DFT results

| Compound | Symmetry | System | Theory | Remark | Result |
|---|---|---|---|---|---|
| H interstitial near the interface of SiO2 on the (0001) and (000-1) faces of 4H-SiC, model 3 | - | 1.7 Å into the 4H-SiC from interface 1, the Si face, (0001), of 4H-SiC against SiO2, bonded to 1 C at charge +1, bonded to 3 Si at charge -1 | HISS | one site in one model; shallow levels aren't counted | trap charge state in equilibrium with EF at Ev of 4H-SiC 1 e; q(EF = EC), 4H-SiC -1 e |
| ordered Ga0.25Al0.75P | No. 215 | vanadium-for-gallium substitution, ordered alloy | r2SCAN | - | closest vanadium–phosphorus distance, charge state +1 2.35 angstrom; off-centre displacement of the V atom at charge +1 0.01 angstrom; closest vanadium–phosphorus distance, charge state 0 2.39 angstrom; off-centre displacement of the V atom at charge 0 0.01 angstrom; closest vanadium–phosphorus distance, charge state -1 2.42 angstrom; off-centre displacement of the V atom at charge -1 0.10 angstrom |
| zirconium silicate (ZrSiO4) | No. 141 | nitrogen–vacancy defect pair (N_O–v_O), charge +2, spin 1/2, about Cs symmetry, nucleus: O with 1 Si at 1.63 Å and 2 Zr at 2.10 to 2.37 Å, 2.94 Å from the atom with the most spin, mean of 2 alike | PBEsol on HSE06 geometries | - | ¹⁷O hyperfine coupling (Axx + Ayy + Azz)/3 -4.07 MHz; electron–nuclear dipolar coupling constant T for ¹⁷O (A∥ = A_iso + 2T) -3.25 MHz; electric quadrupole interaction constant eQV_zz/h of O-17 -2.47 MHz; Voronoi spin population of the atom 0.020 electrons |
| amorphous indium gallium oxide with an atomic In:Ga ratio of 1:5 | - | O atom (bonded to 1 In and 2 Ga at 1.88 to 2.08 Å), melt-quench model no. 4, without defects | r2SCAN | such values missed their lab check; a learned potential made the glass | NQCC C_Q for ¹⁷O 4.05 MHz; electric field gradient asymmetry parameter 0.03 |
| amorphous InGaZnO_x (In/Ga/Zn molar ratio 2/1/3) | - | O atom (bonded to 1 In and 3 Zn; 2.75 Å from the defect) at an O vacancy holding one H (charge -1; as H on metal; the missing O was bonded to 3 In and 1 Zn; nearest metals In at 2.0 Å, In at 2.1 Å, Zn at 2.4 Å, Zn at 3.2 Å and Zn at 3.2 Å) | r2SCAN | not checked against measurements; a learned potential made the glass; it may ionize in a larger cell; metals trap two of the electrons, and in HSE06 such forms are almost never as stable as charge +1; includes a lasting rearrangement of the glass; without the cell's charged background, about 0.2 eV higher per unit of positive charge; with the core hole its sign may differ | initial-state O 1s core-level binding energy shift relative to the O average in the defect-free film 0.10 eV; initial-state contribution to the O 1s binding energy shift, referenced to the same atom with no defect present -0.05 eV |
| P on Ru's site in amorphous Ru70Ta30 | - | mean over sites | RPBE on r²SCAN geometries | not checked against measurements; a learned potential made the glass | substitution energy with bulk P and bulk Ru as reference states -1.17 eV |
| amorphous In-Ga-Zn oxide (In:Ga:Zn = 5:1:3) | - | O atom (of those within 4 Å) whose 1s level changes most at an O vacancy (charge 0) | r²SCAN with half a core hole | such values missed their lab check; a learned potential made the glass; some sites may ionize in a larger cell; some sites aren't minima in HSE06 | onset energy E_onset of the O K absorption edge at 0.25 Mb (average of 21 site values, 1 eV broadening, calibrated against the measured ZnO peak) 531.34 eV; 21-site minimum of the O K-shell photoabsorption threshold Eth (0.25 Mb crossing, 1 eV smearing, calibrated to the experimental ZnO peak position) 530.35 eV; onset energy E_onset of the O K absorption edge at 0.25 Mb (largest of 21 site values, 1 eV broadening, calibrated against the measured ZnO peak) 532.43 eV; site-to-site variation in the oxygen K-edge onset (1σ, 21 sites) 0.51 eV; average O K-edge XAS onset for the 6 atoms with 2 In and 1 Ga nearest neighbors (σ_abs = 0.25 Mb, 1 eV broadening, calibrated against the measured peak of ZnO) 531.53 eV; average O K-edge XAS onset for the 5 atoms with 3 In and 1 Zn nearest neighbors (σ_abs = 0.25 Mb, 1 eV broadening, calibrated against the measured peak of ZnO) 530.78 eV |
| amorphous In-Zn oxide (In:Zn = 1:3) | - | O atom (bonded to 3 In and 1 Zn; 3.28 Å from the defect) at an O vacancy holding two H (charge 0; as two H on metals; the missing O was bonded to 4 Zn; nearest metals Zn at 1.7 Å, Zn at 2.0 Å, Zn at 2.5 Å, Zn at 3.1 Å and Zn at 3.4 Å) | r2SCAN | such values missed their lab check; a learned potential made the glass; includes a lasting rearrangement of the glass | NQCC C_Q for ¹⁷O 2.88 MHz; electric field gradient asymmetry parameter 0.65 |
| O loss from cyclo[C(O)CHCH2CHCHCHCHCH]* to the surface, giving cyclo[CCHCH2CHCHCHCHCH]* + O*, on Rh(100) | - | - | r²SCAN+rVV10//rev-vdW-DF2 | the same calculation in rev-vdW-DF2 missed its lab check | forward activation barrier from the adsorbed reactant 1.54 eV |
| NbN | P-6m2 | Ga migration by the vacancy mechanism, on N's site, paired with a vacancy of N, rich limits set by the pure elements or spontaneous vacancies, ignoring other compounds | r2SCAN | this method missed its lab check; diffusion in real samples may be far faster | Nb-rich activation energy for diffusion via equilibrium vacancies 4.92 eV; N-rich activation energy for diffusion via equilibrium vacancies 7.58 eV |
| V_O with NH added near the interface of m-HfO2(001) on a-SiO2 | - | 2.0 Å deep in a-SiO2, measured from interface 1 | r2SCAN | one site in one model; a metastable level in HSE06; the same calculation in HSE06 missed its lab check | trap energy above the monoclinic HfO2 valence band, +3/+2 transition 1.28 eV; trap energy above the monoclinic HfO2 valence band, +2/+1 transition 0.73 eV |
| wurtzite AlN | P63mc | B on Al's site next to Li on Al's site, charge -2, C1 symmetry, local vibrational mode: the only one, mainly a stretch of N-B | PBEsol at r²SCAN's lattice | may lie within the host's longitudinal optical band | harmonic wavenumber 904 1/cm |
| Si2Cl6 adsorption on fluorinated rutile-phase SnO2(110) (4.7 F_t and 4.7 F_br per nm²) | - | not dissociated, surface concentration 0.78E14 cm-2 | ωB97M-V//r²SCAN+rVV10 | not checked against measurements; depends on the slab's thickness; at best metastable, as a reacted form is lower in r2SCAN+rVV10 | electronic adsorption energy ΔE_ads, exothermic negative -0.68 eV |
| anatase TiO2 | I41/amd | Y on Ti's site next to interstitial H, charge +1, spin 1/2, about Cs symmetry, nucleus: Y with 6 O at 2.14 to 2.34 Å, part of the defect, 2.34 Å from the atom with the most spin | DD-PBE0 on HSE06 geometries | a lower, rearranged state exists; the isotropic part lacks core polarization | ⁸⁹Y isotropic hyperfine coupling constant 4.49 MHz; axial component b of the ⁸⁹Y hyperfine tensor (where A∥ = a + 2b) -0.42 MHz |
| a-HfO2 with F coverage of 6.7 nm⁻² | - | surface Hf atom (bonded to 3 O and 3 F, and to C of the adsorbate; 2.7 Å below the adsorbate-free surface's top heavy atom) beside intact adsorbed CO, adsorption density 0.84 nm⁻² | HSE06 ΔSCF on r²SCAN+rVV10 geometries | its lab check passed, but had no case like this; one small patch, and a learned potential made the glass; the surface is metastable, as it has a lower form; less sure for a transition metal in a compound | Hf 4f7/2 core-level shift with respect to the substrate line 0.82 eV |
| amorphous indium zinc oxide with an atomic In:Zn ratio of 1:2 | - | O atom (bonded to 4 In; 3.67 Å from the defect) at interstitial H (charge -1; as H on metal; nearest metals Zn at 1.8 Å, In at 2.0 Å, In at 2.1 Å, Zn at 2.9 Å and Zn at 2.9 Å) | HSE06 on r²SCAN geometries | such values missed their lab check; a learned potential made the glass; usually not the lowest form at this charge; includes a lasting rearrangement of the glass; the sign means little, as η is near 1 | NQCC C_Q for ¹⁷O 1.33 MHz |